Computed values

## amorphous In-Zn-O with In:Zn = 5:1, O atom (neighbours In at 2.10 Å (which has 5 O), In at 2.17 Å (5 O), In at 2.27 Å (6 O), In at 2.34 Å (5 O); 2.79 Å from the defect) at an O vacancy with one H 3.6 Å away (charge 0; as H on metal; the missing O was bonded to 4 In; the metals nearest to the vacant site are In at 2.0 Å, In at 2.2 Å, In at 2.4 Å, In at 2.5 Å and In at 3.5 Å)
r2SCAN meta-GGA results
remark: not checked against measurements; a learned potential made the glass; it may ionize in a larger cell; this form is never the stable one in HSE06
isotropic ¹⁷O hyperfine constant a_iso: -38.0 MHz
¹⁷O hyperfine coupling A_xx (smallest-magnitude principal value): -31.2 MHz
principal value of A(¹⁷O) with the second-largest magnitude: -31.6 MHz
largest-magnitude principal component of the oxygen-17 hyperfine interaction: -51.1 MHz

## amorphous indium gallium zinc oxide with an atomic ratio of In:Ga:Zn = 1:4:1, O atom (neighbours Ga at 1.86 Å (which has 4 O), Ga at 1.89 Å (5 O), In at 2.08 Å (4 O); 3.21 Å from the defect) at an O vacancy holding one H (charge 0; as H on metal; the missing O was bonded to 1 In and 2 Ga; nearest metals Ga at 1.7 Å, Ga at 2.1 Å, In at 3.0 Å, Ga at 3.2 Å and Ga at 3.3 Å)
LAK on r2SCAN geometries results
remark: not checked against measurements; a learned potential made the glass; it may ionize in a larger cell; this form is never the stable one in HSE06
isotropic ¹⁷O hyperfine constant a_iso: -53.1 MHz
¹⁷O hyperfine coupling A_xx (smallest-magnitude principal value): -44.1 MHz
principal value of A(¹⁷O) with the second-largest magnitude: -44.4 MHz
largest-magnitude principal component of the oxygen-17 hyperfine interaction: -70.8 MHz

## amorphous indium gallium zinc oxide with an atomic ratio of In:Ga:Zn = 3:1:1, O atom (neighbours Ga at 1.92 Å (which has 3 O), Zn at 1.96 Å (4 O), In at 2.06 Å (5 O), In at 2.31 Å (5 O); 2.42 Å from the defect) at an O vacancy with one H 2.9 Å away (charge 0; as H on metal; the missing O was bonded to 2 In, 1 Ga and 1 Zn; the metals nearest to the vacant site are Ga at 1.6 Å, In at 2.2 Å, In at 2.3 Å, Zn at 2.4 Å and Ga at 3.2 Å)
r2SCAN meta-GGA results
remark: not checked against measurements; a learned potential made the glass; the structure isn't a minimum in HSE06; it may ionize in a larger cell; this form is never the stable one in HSE06
isotropic ¹⁷O hyperfine constant a_iso: -63.2 MHz
¹⁷O hyperfine coupling A_xx (smallest-magnitude principal value): -49.4 MHz
principal value of A(¹⁷O) with the second-largest magnitude: -49.4 MHz
largest-magnitude principal component of the oxygen-17 hyperfine interaction: -90.9 MHz

## amorphous-phase Ga2O3, O atom (neighbours Ga at 1.86 Å (which has 4 O), Ga at 1.91 Å (4 O), Ga at 2.06 Å (4 O); 5.71 Å from the defect) at an O vacancy holding one H (charge 0; as H on metal; the missing O was bonded to 3 Ga; nearest metals Ga at 1.5 Å, Ga at 2.0 Å, Ga at 3.0 Å, Ga at 3.2 Å and Ga at 3.3 Å)
r2SCAN meta-GGA results
remark: not checked against measurements; a learned potential made the glass; this form is never the stable one in HSE06
isotropic ¹⁷O hyperfine constant a_iso: -189 MHz
¹⁷O hyperfine coupling A_xx (smallest-magnitude principal value): -175 MHz
principal value of A(¹⁷O) with the second-largest magnitude: -176 MHz
largest-magnitude principal component of the oxygen-17 hyperfine interaction: -214 MHz

## amorphous Ga-Zn-O with Ga:Zn = 1:5, O atom (neighbours Zn at 1.92 Å (which has 4 O), Zn at 1.93 Å (4 O), Zn at 2.00 Å (4 O), Zn at 2.03 Å (3 O); 6.33 Å from the defect) at an O vacancy holding one H (charge 0; as H on metal; the missing O was bonded to 2 Ga and 1 Zn; nearest metals Ga at 1.9 Å, Ga at 2.1 Å, Zn at 2.5 Å, Zn at 2.8 Å and Zn at 2.8 Å)
r2SCAN meta-GGA results
remark: not checked against measurements; a learned potential made the glass; it may ionize in a larger cell; this form is never the stable one in HSE06
isotropic ¹⁷O hyperfine constant a_iso: -72.8 MHz
¹⁷O hyperfine coupling A_xx (smallest-magnitude principal value): -65.0 MHz
principal value of A(¹⁷O) with the second-largest magnitude: -65.3 MHz
largest-magnitude principal component of the oxygen-17 hyperfine interaction: -88.1 MHz

## amorphous indium gallium zinc oxide with an atomic ratio of In:Ga:Zn = 1:2:1, O atom (neighbours Zn at 1.91 Å (which has 4 O), Ga at 1.94 Å (4 O), Zn at 2.14 Å (5 O), In at 2.15 Å (6 O); 3.27 Å from the defect) at an O vacancy with two H 2.4 and 2.7 Å away (charge +1; as H2; the missing O was bonded to 1 In, 1 Ga and 1 Zn; the metals nearest to the vacant site are Ga at 2.0 Å, Zn at 2.0 Å, In at 2.9 Å, Ga at 3.1 Å and Ga at 3.2 Å)
LAK on r2SCAN geometries results
remark: not checked against measurements; a learned potential made the glass; this form is never the stable one in HSE06
isotropic ¹⁷O hyperfine constant a_iso: -29.1 MHz
¹⁷O hyperfine coupling A_xx (smallest-magnitude principal value): -21.0 MHz
principal value of A(¹⁷O) with the second-largest magnitude: -21.1 MHz
largest-magnitude principal component of the oxygen-17 hyperfine interaction: -45.1 MHz

## amorphous indium gallium zinc oxide with an atomic ratio of In:Ga:Zn = 4:2:3, O atom (neighbours Zn at 1.88 Å (which has 3 O), Zn at 1.97 Å (4 O), In at 2.00 Å (4 O); 2.32 Å from the defect) at an O vacancy holding one H (charge 0; as H on metal; the missing O was bonded to 2 In and 1 Zn; nearest metals Zn at 1.9 Å, In at 1.9 Å, In at 2.9 Å, In at 2.9 Å and Ga at 3.2 Å)
r2SCAN meta-GGA results
remark: not checked against measurements; a learned potential made the glass; this form is never the stable one in HSE06
isotropic ¹⁷O hyperfine constant a_iso: -14.8 MHz
¹⁷O hyperfine coupling A_xx (smallest-magnitude principal value): -4.4 MHz
principal value of A(¹⁷O) with the second-largest magnitude: -4.8 MHz
largest-magnitude principal component of the oxygen-17 hyperfine interaction: -35.1 MHz

## amorphous indium gallium zinc oxide with an atomic ratio of In:Ga:Zn = 1:1:4, O atom (neighbours Zn at 1.90 Å (which has 4 O), Zn at 1.95 Å (4 O), Zn at 1.95 Å (3 O), Zn at 2.11 Å (4 O); 3.54 Å from the defect) at an O vacancy (charge +1; the missing O was bonded to 4 Zn; nearest metals Zn at 1.8 Å, Zn at 2.1 Å, Zn at 3.1 Å, Zn at 3.2 Å and In at 3.4 Å)
r2SCAN meta-GGA results
remark: not checked against measurements; a learned potential made the glass; it may ionize in a larger cell; this form is never the stable one in HSE06
isotropic ¹⁷O hyperfine constant a_iso: -42.7 MHz
¹⁷O hyperfine coupling A_xx (smallest-magnitude principal value): -33.7 MHz
principal value of A(¹⁷O) with the second-largest magnitude: -33.8 MHz
largest-magnitude principal component of the oxygen-17 hyperfine interaction: -60.5 MHz

## amorphous indium gallium zinc oxide with an atomic ratio of In:Ga:Zn = 5:1:6, O atom (neighbours Zn at 2.02 Å (which has 4 O), In at 2.05 Å (4 O), In at 2.07 Å (4 O); 2.67 Å from the defect) at an O vacancy (charge +1; the missing O was bonded to 2 In and 2 Zn; nearest metals Zn at 2.1 Å, In at 2.1 Å, Zn at 2.2 Å, In at 2.3 Å and Ga at 3.7 Å)
LAK on r2SCAN geometries results
remark: not checked against measurements; a learned potential made the glass; the structure isn't a minimum in HSE06; it may ionize in a larger cell; this form is never the stable one in HSE06
isotropic ¹⁷O hyperfine constant a_iso: -95.0 MHz
¹⁷O hyperfine coupling A_xx (smallest-magnitude principal value): -77.0 MHz
principal value of A(¹⁷O) with the second-largest magnitude: -77.0 MHz
largest-magnitude principal component of the oxygen-17 hyperfine interaction: -130 MHz

## low-density a-InGaZnO4 model with ρ = 5.24 g·cm⁻³, O atom (neighbours Ga at 1.96 Å (which has 5 O), In at 2.08 Å (5 O), In at 2.14 Å (4 O); 3.33 Å from the defect) at an O vacancy holding one H (charge 0; as H on metal; the missing O was bonded to 2 In and 1 Ga; nearest metals Ga at 2.0 Å, In at 2.3 Å, In at 2.9 Å, Ga at 3.0 Å and In at 3.5 Å)
r2SCAN meta-GGA results
remark: not checked against measurements; a learned potential made the glass; it may ionize in a larger cell; this form is never the stable one in HSE06
isotropic ¹⁷O hyperfine constant a_iso: -49.6 MHz
¹⁷O hyperfine coupling A_xx (smallest-magnitude principal value): -38.0 MHz
principal value of A(¹⁷O) with the second-largest magnitude: -38.5 MHz
largest-magnitude principal component of the oxygen-17 hyperfine interaction: -72.1 MHz

## amorphous indium gallium zinc oxide with an atomic ratio of In:Ga:Zn = 2:1:2, O atom (neighbours Zn at 1.95 Å (which has 5 O), In at 2.04 Å (5 O), In at 2.10 Å (4 O); 2.86 Å from the defect) at an O vacancy holding one H (charge 0; as H on metal; the missing O was bonded to 2 In and 1 Zn; nearest metals Zn at 1.8 Å, In at 2.2 Å, In at 2.3 Å, Zn at 2.9 Å and Ga at 3.5 Å)
HSE06 on r2SCAN geometries results
remark: not checked against measurements; a learned potential made the glass; it may ionize in a larger cell; this form is never the stable one in HSE06
isotropic ¹⁷O hyperfine constant a_iso: -68.1 MHz
¹⁷O hyperfine coupling A_xx (smallest-magnitude principal value): -52.9 MHz
principal value of A(¹⁷O) with the second-largest magnitude: -53.3 MHz
largest-magnitude principal component of the oxygen-17 hyperfine interaction: -98.2 MHz

## amorphous Ga-Zn-O with Ga:Zn = 1:1, O atom (neighbours Ga at 1.85 Å (which has 4 O), Zn at 1.98 Å (4 O), Zn at 2.00 Å (3 O), Zn at 2.27 Å (5 O); 5.92 Å from the defect) at an O vacancy holding one H (charge 0; as H on metal; the missing O was bonded to 2 Ga and 1 Zn; nearest metals Ga at 1.9 Å, Ga at 2.0 Å, Zn at 3.4 Å, Ga at 3.7 Å and Ga at 3.7 Å)
LAK on r2SCAN geometries results
remark: not checked against measurements; a learned potential made the glass; this form is never the stable one in HSE06
isotropic ¹⁷O hyperfine constant a_iso: -50.4 MHz
¹⁷O hyperfine coupling A_xx (smallest-magnitude principal value): -42.5 MHz
principal value of A(¹⁷O) with the second-largest magnitude: -42.8 MHz
largest-magnitude principal component of the oxygen-17 hyperfine interaction: -66.1 MHz